Calculated properties

1. non-crystalline In-Ga oxide of metal composition In:Ga = 1:2, O atom (neighbours Ga at 1.86 Å (which has 4 O), Ga at 1.88 Å (4 O), Ga at 1.96 Å (5 O); 2.95 Å from the defect) at an O vacancy holding one H (charge -1; as H on metal; the missing O was bonded to 3 Ga; nearest metals Ga at 1.9 Å, Ga at 2.1 Å, Ga at 2.4 Å, Ga at 2.7 Å and Ga at 3.4 Å): r²SCAN (remark: not checked against measurements; a learned potential made the glass; it may ionize in a larger cell; metals trap two of the electrons, and in HSE06 such forms are almost never as stable as charge +1; without the cell's charged background, about 0.2 eV higher per unit of positive charge; with the core hole its sign may differ) initial-state O 1s binding-energy shift (relative to its element's mean in the defect-free film) 0.50 eV, initial-state O 1s binding-energy shift (relative to the same atom without the defect) 0.77 eV
2. non-crystalline In-Ga oxide of metal composition In:Ga = 3:1, O atom (bonded to 2 In and 1 Ga; 3.31 Å from the defect) at an O vacancy with one H 3.2 Å away (charge -1; as H on metal; the missing O was bonded to 4 In; the metals nearest to the vacant site are In at 1.8 Å, In at 1.8 Å, In at 2.4 Å, In at 3.8 Å and In at 3.8 Å): r²SCAN (remark: not checked against measurements; a learned potential made the glass; metals trap two of the electrons, and in HSE06 such forms are almost never as stable as charge +1; without the cell's charged background, about 0.2 eV higher per unit of positive charge; with the core hole its sign may differ) initial-state O 1s binding-energy shift (relative to its element's mean in the defect-free film) -0.33 eV, initial-state O 1s binding-energy shift (relative to the same atom without the defect) -0.02 eV
3. non-crystalline Ga-Zn oxide of metal composition Ga:Zn = 1:5, O atom (bonded to 4 Zn; 2.92 Å from the defect) at an O vacancy with one H 2.3 Å away (charge -1; as H on metal; the missing O was bonded to 2 Ga and 1 Zn; the metals nearest to the vacant site are Ga at 1.6 Å, Ga at 1.8 Å, Zn at 2.5 Å, Zn at 2.9 Å and Zn at 3.3 Å): r²SCAN (remark: not checked against measurements; a learned potential made the glass; metals trap two of the electrons, and in HSE06 such forms are almost never as stable as charge +1; without the cell's charged background, about 0.2 eV higher per unit of positive charge; with the core hole its sign may differ) initial-state O 1s binding-energy shift (relative to its element's mean in the defect-free film) 0.11 eV, initial-state O 1s binding-energy shift (relative to the same atom without the defect) 0.14 eV
4. am-InGaZnO4, O atom (neighbours In at 2.08 Å (which has 5 O), In at 2.12 Å (4 O), In at 2.38 Å (4 O); H at 2.25 Å; 2.16 Å from the defect) at an O vacancy with one H 3.5 Å away (charge -1; as H on metal; the missing O was bonded to 3 In and 1 Ga; the metals nearest to the vacant site are In at 1.6 Å, In at 1.8 Å, In at 2.2 Å, Zn at 3.5 Å and Ga at 3.6 Å): r²SCAN (remark: not checked against measurements; a learned potential made the glass; metals trap two of the electrons, and in HSE06 such forms are almost never as stable as charge +1; without the cell's charged background, about 0.2 eV higher per unit of positive charge; with the core hole its sign may differ) initial-state O 1s binding-energy shift (relative to its element's mean in the defect-free film) -0.62 eV, initial-state O 1s binding-energy shift (relative to the same atom without the defect) -0.59 eV
5. non-crystalline In-Zn oxide of metal composition In:Zn = 1:1, O atom (bonded to 1 In and 3 Zn; 3.73 Å from the defect) at interstitial H (charge +1; as a hydroxyl; nearest metals Zn at 2.3 Å, Zn at 2.3 Å, Zn at 2.6 Å, Zn at 2.9 Å and In at 3.0 Å): r²SCAN (remark: not checked against measurements; a learned potential made the glass; without the cell's charged background, about 0.2 eV higher per unit of positive charge; with the core hole its sign may differ) initial-state O 1s binding-energy shift (relative to its element's mean in the defect-free film) 0.50 eV, initial-state O 1s binding-energy shift (relative to the same atom without the defect) 0.10 eV
6. amorphous In-Ga-Zn oxide (In:Ga:Zn = 1:3:6), O atom (bonded to 4 Zn; 3.11 Å from the defect) at interstitial H (charge -1; as H on metal; nearest metals Zn at 1.7 Å, Zn at 1.7 Å, Ga at 2.9 Å, Zn at 3.1 Å and Ga at 3.4 Å): r²SCAN (remark: not checked against measurements; a learned potential made the glass; usually not the lowest form at this charge; without the cell's charged background, about 0.2 eV higher per unit of positive charge; with the core hole its sign may differ) initial-state O 1s binding-energy shift (relative to its element's mean in the defect-free film) -0.38 eV, initial-state O 1s binding-energy shift (relative to the same atom without the defect) 0.07 eV
7. non-crystalline Ga-Zn oxide of metal composition Ga:Zn = 2:1, O atom (bonded to 2 Ga and 1 Zn; 3.22 Å from the defect) at an O vacancy holding one H (charge +1; as H on metal; the missing O was bonded to 2 Ga and 1 Zn; nearest metals Ga at 1.8 Å, Zn at 2.1 Å, Ga at 2.7 Å, Ga at 3.6 Å and Ga at 3.6 Å): r²SCAN (remark: not checked against measurements; a learned potential made the glass; without the cell's charged background, about 0.2 eV higher per unit of positive charge; with the core hole its sign may differ) initial-state O 1s binding-energy shift (relative to its element's mean in the defect-free film) 0.56 eV, initial-state O 1s binding-energy shift (relative to the same atom without the defect) 0.28 eV
8. non-crystalline In-Zn oxide of metal composition In:Zn = 1:5, O atom (bonded to 1 In and 3 Zn; 2.59 Å from the defect) at interstitial H (charge -1; as H on metal; nearest metals In at 1.8 Å, Zn at 1.8 Å, Zn at 2.8 Å, Zn at 2.9 Å and Zn at 3.0 Å): r²SCAN (remark: not checked against measurements; a learned potential made the glass; usually not the lowest form at this charge; without the cell's charged background, about 0.2 eV higher per unit of positive charge; with the core hole its sign may differ) initial-state O 1s binding-energy shift (relative to its element's mean in the defect-free film) -0.34 eV, initial-state O 1s binding-energy shift (relative to the same atom without the defect) -0.15 eV
9. non-crystalline In-Zn oxide of metal composition In:Zn = 1:2, O atom (bonded to 1 In and 3 Zn; 3.00 Å from the defect) at an O vacancy (charge +2; the missing O was bonded to 4 Zn; nearest metals Zn at 2.0 Å, Zn at 2.4 Å, Zn at 2.8 Å, Zn at 2.8 Å and Zn at 3.1 Å): r²SCAN (remark: not checked against measurements; a learned potential made the glass; includes a lasting rearrangement of the glass; without the cell's charged background, about 0.2 eV higher per unit of positive charge; with the core hole its sign may differ) initial-state O 1s binding-energy shift (relative to its element's mean in the defect-free film) 0.34 eV, initial-state O 1s binding-energy shift (relative to the same atom without the defect) 0.09 eV
10. a-In–Ga–Zn–O with cation ratio In:Ga:Zn = 1:4:1, O atom (bonded to 1 In and 2 Ga; 3.07 Å from the defect) at an O vacancy holding one H (charge +1; as H on metal; the missing O was bonded to 2 Ga and 1 Zn; nearest metals Ga at 1.7 Å, Ga at 2.2 Å, Zn at 2.7 Å, Ga at 2.9 Å and Ga at 3.5 Å): r²SCAN (remark: not checked against measurements; a learned potential made the glass; without the cell's charged background, about 0.2 eV higher per unit of positive charge; with the core hole its sign may differ) initial-state O 1s binding-energy shift (relative to its element's mean in the defect-free film) 0.31 eV, initial-state O 1s binding-energy shift (relative to the same atom without the defect) -0.01 eV
11. am-In2O3, O atom (bonded to 4 In; 3.71 Å from the defect) at an O vacancy with one H 2.1 Å away (charge -1; as H on metal; the missing O was bonded to 3 In; the metals nearest to the vacant site are In at 1.6 Å, In at 1.8 Å, In at 2.1 Å, In at 3.6 Å and In at 3.8 Å): r²SCAN (remark: not checked against measurements; a learned potential made the glass; it may ionize in a larger cell; metals trap two of the electrons, and in HSE06 such forms are almost never as stable as charge +1; without the cell's charged background, about 0.2 eV higher per unit of positive charge; with the core hole its sign may differ) initial-state O 1s binding-energy shift (relative to its element's mean in the defect-free film) -0.07 eV, initial-state O 1s binding-energy shift (relative to the same atom without the defect) -0.02 eV
12. amorphous Ga-Zn oxide (Ga:Zn = 1:1), O atom (bonded to 2 Ga and 1 Zn; 3.00 Å from the defect) at an O vacancy (charge 0; the missing O was bonded to 2 Ga and 1 Zn; nearest metals Ga at 1.6 Å, Zn at 1.7 Å, Ga at 2.8 Å, Zn at 3.0 Å and Ga at 3.2 Å): r²SCAN (remark: not checked against measurements; a learned potential made the glass; with the core hole its sign may differ) initial-state O 1s binding-energy shift (relative to its element's mean in the defect-free film) -0.30 eV, initial-state O 1s binding-energy shift (relative to the same atom without the defect) -0.22 eV